Calculated properties

alpha-cristobalite SiO2 (101) surface carrying 4.9 × 10¹⁴ single silanols/cm², band of the wag of SiH2 bonded to two O (mixed with the Si-O stretch of OH bonded to Si; one mode per cell) at the reacting site after the step O-SiH2I* + H2O → O-SiH2(OH)* + HI (earlier: SiH2I2 binds at O-H and loses I as HI), cell area 1.6 nm²; GGA-PBEsol (remark: not checked against measurements; the product may have lower forms); out-of-plane IR intensity per cell 6.2 km/mol
hydroxylated α-Al2O3(1-102), with 4.1 terminal OH and 4.1 bridging OH per nm², Cl atom (bonded to Hf; accepting an H bond from O; one of 2 alike) of intact adsorbed HfCl4, coverage 0.82 per nm²; HSE06 ΔSCF on r²SCAN+rVV10 geometries (remark: its lab check passed, but had no case like this; a bond of the surface opens); EB(Cl 2p3/2) (adsorbate-free surface E_vac = 0, calibrated to one experimental line) 202.84 eV
Al0.75Sc0.25N with 6.25% cation-site Hf doping compensated by 2.08% cation-site vacancies in the layered-hexagonal (h-BN-type) phase, layers held planar, wz (0001) in-plane lattice, ε∥ = -3%, 1 SQS, Al32Sc12Hf3N48; HSE06 on r²SCAN+rVV10 geometries (remark: not checked against measurements); valence-band maximum (VBM) position vs. that of the WZ film, with energies lined up at the anions 0.42 eV; conduction-band edge referenced to that of the wurtzite film, with anion-site alignment -0.16 eV
Pb2ZrTiO6 in R3m, substitutional Rh impurity at the Zr site; r²SCAN; dNN(Rh–O) at q = +2 1.88 Å; off-center distance of the Rh dopant, charge state +2 0.19 Å; dNN(Rh–O) at q = +1 1.86 Å; off-center distance of the Rh dopant, charge state +1 0.19 Å; dNN(Rh–O) at q = 0 1.93 Å; off-center distance of the Rh dopant, charge state 0 0.19 Å
gaseous GeMe2(SiH3), name: dimethyl(silyl)germanium; binary-encounter-Bethe (BEB) theory on Hartree-Fock orbitals with an ωB97M-V threshold (remark: this method missed its lab check); maximum total electron-impact ionization cross section 14.2 Å²
amorphous ternary oxide containing indium and zinc in a mole ratio of 1 to 1, O atom (bonded to 2 In and 2 Zn; 2.51 Å from the defect) at an O vacancy with one H 2.0 Å away (charge -1; as H on metal; the missing O was bonded to 1 In and 3 Zn; the metals nearest to the vacant site are In at 1.6 Å, Zn at 1.9 Å, Zn at 2.1 Å, Zn at 2.6 Å and Zn at 3.3 Å); LAK on r²SCAN geometries (remark: such values missed their lab check; a learned potential made the glass; it may ionize in a larger cell; metals trap two of the electrons, and in HSE06 such forms are almost never as stable as charge +1); NQCC C_Q for ¹⁷O -3.09 MHz
amorphous In-Ga-Zn oxide (In:Ga:Zn = 1:3:2), Zn atom (bonded to 4 O; 2.36 Å from the defect) at interstitial H (charge +1; as a hydroxyl; nearest metals Ga at 2.3 Å, Zn at 2.4 Å, Zn at 2.4 Å, Ga at 2.7 Å and Zn at 2.7 Å); LAK on r²SCAN geometries (remark: such values missed their lab check; a learned potential made the glass); ⁶⁷Zn quadrupole coupling C_Q (eQV_zz/h) 21.4 MHz
hydroxylated β-Ga2O3(010), with 5.8 terminal OH and 5.8 bridging OH per nm², surface O atom (bonded to H and Ga, and to Mg of the adsorbate; 0.2 Å below the adsorbate-free surface's top heavy atom; one of 2 alike) beside the adsorbed product of the step O-H* + MgCp2 → O-Mg(C5H5)* + CpH, coverage 0.73 per nm²; r²SCAN on r²SCAN+rVV10 geometries (remark: the product may have lower forms); Q_Bader of O (ground state) -1.39 e; Bader charge of O with the core hole (hole charge included) -0.85 e
Si(100)(2×1) with 0.5 ML OH and 0.5 ML H paired on each dimer, with OH confined to one side of the row, O atom (in a molecule with no bond to the surface; bonded to C; accepting an H bond from O) of intact adsorbed CF3COOH, adsorbed at a surface density of 0.85 × 10¹⁴ per cm²; r²SCAN+rVV10 (remark: the surface is metastable, as it has a lower form; at best metastable, as a reacted form is lower); d(O–C) 1.21 Å; d(H···A) of the H-bond accepted from O 1.81 Å; height relative to the topmost heavy atom of the surface before adsorption 0.3 Å
dissociation of adsorbed HI into adsorbed H and I on Si-terminated NbSi2(10-12) precovered with 5.2 I per nm², surface cell area 1.53 nm²; rev-vdW-DF2 (remark: the surface itself rearranges; the saddle is mainly another motion than the bond's breaking); iodine-hydrogen distance in the activated complex (bond being broken) 1.70 Å; magnitude of the TS imaginary frequency with the slab atoms held fixed 43 cm^-1; net Bader charge on the adsorbate in the activated complex -0.02 e; ZPE correction to the forward barrier -0.02 eV
β-Si3N4(10-10) surface with 4.5 NH2 groups and 4.5 NH groups per nm², etch step (*N)3SiF + HF(g) → (*N)2SiF2 + *NH (HF breaking the Si-N back bond), 1.32 nm² surface cell; RPBE//r²SCAN+rVV10 (remark: not checked against measurements); reactant adsorption energy (negative if bound) -0.61 eV; reaction energy from separated reactants to product -0.05 eV; energy change on forming the product from the separated reactants at the most favourable site identified -0.30 eV
nitrided 4H-SiC/SiO2 stack with (0001) and (000-1) interfaces, Si atom (bonded to 4 C at 1.79 to 1.96 Å; 1.8 Å from the defect's centre; 1.4 Å into the 4H-SiC from the interface at the C face (000-1) of 4H-SiC) at a C dangling bond (backed by three Si) (charge -1; 0.9 Å into the 4H-SiC from the interface at the C face (000-1) of 4H-SiC) in a stack; r²SCAN ΔSCF on HSE06 geometries (remark: atoms' shifts narrowly missed their lab check; one small model of the interface; the frozen core made Si's shifts 12% too large in test molecules); Si 2p core-level shift relative to the mean binding energy inside defect-free 4H-SiC -0.69 eV